[DFT (r2SCAN)] ZrO2:Ga (Pca2₁, 6.25% cation-site substitution, 1.56% of O sites vacant for charge balance), film orientation (111), biaxial strain -1%, alloy model: one Zr30Ga2O63 SQS, domain state: single, tensor axes: 1 = long axis, 3 = P direction from the fluorite reference (remark: not checked against measurements; the polar phase is strongly distorted; functionals disagree widely): effective piezoelectric coefficient d33,f of a clamped film along the film normal = -9.16 pm/V
[r2SCAN ΔSCF on r2SCAN+rVV10 geometries] adsorbate-free (111) surface of CoSi2 with Si/Co/Si as its top three atomic layers, surface Si atom (bonded to 3 Co, and to N of the adsorbate; 0.2 Å above the adsorbate-free surface's top heavy atom) beside intact adsorbed SiMe3(NMe2), areal coverage of 0.91 per square nanometer (remark: its lab check passed, but had no case like this): binding energy of the Si 2p3/2 photoemission line (zero at the Fermi level, calibrated using one measured line) = 99.30 eV, Si 2p3/2 binding energy shift relative to the substrate peak = -0.09 eV, initial-state Si 2p3/2 chemical shift referenced to the substrate signal = 0.11 eV, final-state component of the Si 2p3/2 CLS (referenced to the substrate line) = -0.20 eV
[G0W0 from r2SCAN + r2SCAN relaxation energies] tetragonal ZrO2 (zirconium dioxide) (P42/nmc, #137), As_O (remark: an unsure finite-size correction; the host's gap may be too narrow; not converged with the cell's size; not checked against measurements): (5+/1+) transition level above the valence band = 3.40 eV
[PBEsol ΔSCF on r2SCAN+rVV10 geometries] hydroxylated monoclinic HfO2(-111) surface (2.3 terminal OH/nm², 2.3 bridging OH/nm²), surface Hf atom (bonded to 6 O, and to N of the adsorbate; 1.9 Å below the adsorbate-free surface's top heavy atom) beside intact adsorbed aniline, areal coverage of 0.76 per square nanometer (remark: its lab check passed, but had no case like this; less sure for a transition metal in a compound): Hf 4f7/2 binding energy shift relative to the substrate peak = -0.28 eV
[r2SCAN+rVV10] amorphous Si3N4 with 4.3 NH2 and 4.3 NH per nm², reaction N-H* + HfCl4 → N-HfCl3* + HCl at a full inhibitor layer of benzenethiol (bound by PhSH + NH2* → C6H5S* + NH3; 3.4 per nm²), less one molecule per cell,, 1.16 nm² cell (remark: one patch of a glass that a learned potential made; the slab has a lower form): r‡(Hf–N) for the reacting atoms = 2.24 Å, shorter reacting N–H bond distance at the saddle point = 1.07 Å, longer of the two reacting N-H distances at the TS = 4.51 Å, r‡(Hf–Cl) for the reacting atoms = 3.39 Å, r‡(H–Cl) for the reacting atoms = 1.95 Å
[rev-vdW-DF2] bare (110)-oriented molybdenum surface, ordered monolayer of the phosphonic acid C8H19O3P (R-PO(OH)2 → RPO3* + H2, R = octyl), 1-molecule cell, 4.77 molecules/nm² (remark: this kind of calculation missed its lab check): SAM thickness (uncoated surface's top atom to molecules' top atom, H atoms excluded) = 11.4 Å
[DFT-PBEsol] anatase cell of 8 TiO2 units with Mg occupying 1 of the Ti sites and 1 of the interstitial sites, most stable of the configurations tested, unstressed P1 structure, axes as in ideal anatase with a ≤ b, single-domain constant-strain values at 0 K (remark: the same calculation in r2SCAN+rVV10 missed its lab check; the cell is polar, so this may be a frozen ferroelectric's response): average static permittivity ⟨εs⟩ = 41.5, zero-frequency relative permittivity along a = 47.0, εb(0) = 45.9, static permittivity parallel to the c axis = 31.4
[hybrid DFT (HSE06)] fluorine-on-oxygen substitutional defect in amorphous indium-gallium-zinc oxide (In:Ga:Zn molar ratio of 4:2:3), avg. over sites (remark: a learned potential made the glass; not checked against measurements): O-vacancy filling reaction energy vs. ½F2 (q_empty = 0, q_filled = +1, EF at CBM, favorable below zero) = -4.50 eV
[RPBE//r2SCAN+rVV10] HfF4 bulk phase (C2/c), etch reaction HfF4(s) + 2 HNMe2(g) → HfF2(NMe2)2(g) + 2 HF(g) (remark: only r2SCAN+rVV10 has a lab check's verdict): ΔE_overall per atom removed = 2.92 eV
[PBE0-D3(BJ)//ωB97X-D3(BJ)] the gas-phase dissociative ionization e⁻ + SiH3(SH) → SiH3⁺ + SH + 2 e⁻ (remark: not checked against measurements): thermochemical threshold Eth(0 K) = 11.87 eV
[r2SCAN+rVV10] H2S adsorbate on a clean NiSi(010) substrate, space group Pnma (No. 62, standard setting), b shortest, undissociated, 0.89 molecules/nm² (remark: not checked against measurements; the thin slab distorts; the surface is metastable, as it has a lower form; at best metastable, as a reacted form is lower in r2SCAN+rVV10; a bond of the surface opens): adsorbate binding energy Eb (more negative = stronger binding) = -1.12 eV
[ωB97X-D3(BJ)] gaseous Mg(SiH3)Cl⁻, doublet, anion of: chloro(silyl)magnesium: ZPE = 0.655 eV, harmonic frequency of the softest vibrational mode = 40 cm⁻¹, largest harmonic wavenumber = 2098 cm⁻¹
[RPBE//rev-vdW-DF2] the reaction CHC* → C2* + H* on Si-terminated IrSi(011) (axes b < a < c): reaction barrier measured from the adsorbed reactant = 1.89 eV
[transition-state theory on PBE0-D3(BJ) on r2SCAN+rVV10 geometries] a-SiOC (9 at.% C, H-free, Si42C10O64 supercell), one Ne atom (remark: not checked against measurements; the glass is a bond-switching model; uncertain by an order of magnitude or more; a real film may be far more permeable; in some cells the top is approximate, as no saddle converged): decadic logarithm of the gas permeability coefficient in mol/(m s Pa), low-concentration limit, 25 °C, median of 5 model cells = -18.2, decadic logarithm of the gas permeability coefficient in mol/(m s Pa), low-concentration limit, 200 °C, median of 5 model cells = -16.5, decadic logarithm of the gas permeability coefficient in mol/(m s Pa), low-concentration limit, 400 °C, median of 5 model cells = -15.6, decadic logarithm of the gas permeability coefficient in mol/(m s Pa), low-concentration limit, 900 °C, median of 5 model cells = -14.7
[ωB97X-D3(BJ)] the reactant complex of the gas-phase ligand exchange Al(CH3)2Cl + Al(C2H5)3 → Al(C2H5)(CH3)2 + Al(C2H5)2Cl, singlet: Al–Cl distance (bond broken in the reaction) = 2.13 Å, Mayer bond order for the aluminum–chlorine bond that undergoes cleavage in the reaction = 1.12, Al–C distance (bond broken in the reaction) = 2.16 Å, Mayer bond order for the aluminum–carbon bond that undergoes cleavage in the reaction = 0.55, d(Al–C) for the bond formed by the reaction = 2.10 Å, Mayer bond order of the new Al–C bond made by the reaction = 0.58
[r2SCAN-D4//ωB97X-D3(BJ)] gas-phase dissociative ionization e⁻ + TiCp2Me2 → TiCp2Me + CH3⁺ + 2 e⁻ (remark: not checked against measurements): thermochemical threshold Eth(0 K) = 11.83 eV